First-principles data

Formula & Space group & Theory & Result \\
\hline
HfTiPdCu & P4mm & r²SCAN & unscreened Drude plasma frequency ħω_p 4.13 eV; minimum unscreened plasma energy over polarizations 3.92 eV; lowest plasmon energy 12.26 eV; absorptance averaged over the solar spectrum in the opaque limit 42 %; visible transmittance T$_{vis}$ at a film thickness of 10 nm 17 %; width of the photon-energy range with hyperbolic dispersion 0.00 eV \\
YCoGa$_3$ & Pm$\bar{3}$m & r²SCAN & unscreened Drude plasma frequency ħω_p 2.67 eV; lowest plasmon energy 14.96 eV; absorptance averaged over the solar spectrum in the opaque limit 43 %; visible transmittance T$_{vis}$ at a film thickness of 10 nm 16 %; average interband ε₂ between 800 and 2500 nm 38 \\
SrLa$_2$Ir & R$\bar{3}$m & r²SCAN & unscreened Drude plasma frequency ħω_p 2.83 eV; minimum unscreened plasma energy over polarizations 2.74 eV; lowest plasmon energy 9.89 eV; plasmonic quality factor −ε$_1$/ε$_2$ at 633 nm 0.80; absorptance averaged over the solar spectrum in the opaque limit 44 %; visible transmittance T$_{vis}$ at a film thickness of 10 nm 55 % \\
Zr$_4$CuAs & P4/mcc & r²SCAN & unscreened Drude plasma frequency ħω_p 2.94 eV; minimum unscreened plasma energy over polarizations 2.50 eV; lowest plasmon energy 16.36 eV; plasmonic quality factor −ε$_1$/ε$_2$ at 633 nm 0.07; absorptance averaged over the solar spectrum in the opaque limit 40 %; visible transmittance T$_{vis}$ at a film thickness of 10 nm 22 % \\
Ca$_2$AuGa$_3$Al$_4$ & P$\bar{4}$m2 & r²SCAN & unscreened Drude plasma frequency ħω_p 4.47 eV; minimum unscreened plasma energy over polarizations 1.84 eV; lowest plasmon energy 13.49 eV; absorptance averaged over the solar spectrum in the opaque limit 40 %; visible transmittance T$_{vis}$ at a film thickness of 10 nm 15 %; width of the photon-energy range with hyperbolic dispersion 0.40 eV \\
SrCu$_4$Ga$_2$ & I4/mcm & r²SCAN & unscreened Drude plasma frequency ħω_p 5.23 eV; minimum unscreened plasma energy over polarizations 4.79 eV; lowest plasmon energy 2.10 eV; transparency bandwidth above the plasmon resonance 0.00 eV; plasmonic quality factor −ε$_1$/ε$_2$ at 633 nm 0.75; absorptance averaged over the solar spectrum in the opaque limit 34 % \\
CaMg$_5$Ag$_2$ & Immm & r²SCAN & unscreened Drude plasma frequency ħω_p 6.30 eV; minimum unscreened plasma energy over polarizations 5.93 eV; lowest plasmon energy 9.66 eV; plasmonic quality factor −ε$_1$/ε$_2$ at 633 nm 1.8; absorptance averaged over the solar spectrum in the opaque limit 17 %; visible transmittance T$_{vis}$ at a film thickness of 10 nm 34 % \\
SrRh$_2$GaSi & P4/nmm & r²SCAN & unscreened Drude plasma frequency ħω_p 4.23 eV; minimum unscreened plasma energy over polarizations 3.76 eV; lowest plasmon energy 14.02 eV; plasmonic quality factor −ε$_1$/ε$_2$ at 633 nm 0.45; absorptance averaged over the solar spectrum in the opaque limit 39 %; visible transmittance T$_{vis}$ at a film thickness of 10 nm 31 % \\
FeZn$_7$ & Fm$\bar{3}$m & r²SCAN & unscreened Drude plasma frequency ħω_p 6.82 eV; lowest plasmon energy 13.03 eV; plasmonic quality factor −ε$_1$/ε$_2$ at 633 nm 0.36; absorptance averaged over the solar spectrum in the opaque limit 30 %; visible transmittance T$_{vis}$ at a film thickness of 10 nm 17 %; average interband ε₂ between 800 and 2500 nm 39 \\
Mg2NiRuAs2 & Ibam & r²SCAN & unscreened Drude plasma frequency ħω_p 2.88 eV; minimum unscreened plasma energy over polarizations 2.78 eV; lowest plasmon energy 18.29 eV; absorptance averaged over the solar spectrum in the opaque limit 54 %; visible transmittance T$_{vis}$ at a film thickness of 10 nm 42 %; width of the photon-energy range with hyperbolic dispersion 0.00 eV \\
YPt2In2 & P4/nmm & r²SCAN & unscreened Drude plasma frequency ħω_p 4.40 eV; minimum unscreened plasma energy over polarizations 2.68 eV; lowest plasmon energy 12.10 eV; plasmonic quality factor −ε$_1$/ε$_2$ at 633 nm 0.49; absorptance averaged over the solar spectrum in the opaque limit 40 %; visible transmittance T$_{vis}$ at a film thickness of 10 nm 37 % \\
Ta$_2$MoRh & Fm$\bar{3}$m & r²SCAN & unscreened Drude plasma frequency ħω_p 5.31 eV; absorptance averaged over the solar spectrum in the opaque limit 41 %; visible transmittance T$_{vis}$ at a film thickness of 10 nm 11 %; average interband ε₂ between 800 and 2500 nm 22 \\
Ba5Pd6 & Cmmm & r²SCAN & unscreened Drude plasma frequency ħω_p 1.72 eV; minimum unscreened plasma energy over polarizations 1.34 eV; lowest plasmon energy 6.12 eV; absorptance averaged over the solar spectrum in the opaque limit 54 %; visible transmittance T$_{vis}$ at a film thickness of 10 nm 38 %; width of the photon-energy range with hyperbolic dispersion 0.00 eV \\
ZrPdPtAl & F$\bar{4}$3m & r²SCAN & unscreened Drude plasma frequency ħω_p 4.68 eV; lowest plasmon energy 15.35 eV; absorptance averaged over the solar spectrum in the opaque limit 45 %; visible transmittance T$_{vis}$ at a film thickness of 10 nm 39 %; average interband ε₂ between 800 and 2500 nm 33 \\
Ti$_2$Mo$_3$Si$_3$ & Ibam & r²SCAN & unscreened Drude plasma frequency ħω_p 2.34 eV; minimum unscreened plasma energy over polarizations 2.21 eV; lowest plasmon energy 20.95 eV; plasmonic quality factor −ε$_1$/ε$_2$ at 633 nm 0.06; absorptance averaged over the solar spectrum in the opaque limit 41 %; visible transmittance T$_{vis}$ at a film thickness of 10 nm 21 % \\
Y4PdSe3 & Cmmm & r²SCAN & unscreened Drude plasma frequency ħω_p 2.88 eV; minimum unscreened plasma energy over polarizations 2.54 eV; lowest plasmon energy 12.53 eV; absorptance averaged over the solar spectrum in the opaque limit 55 %; visible transmittance T$_{vis}$ at a film thickness of 10 nm 52 %; width of the photon-energy range with hyperbolic dispersion 0.00 eV \\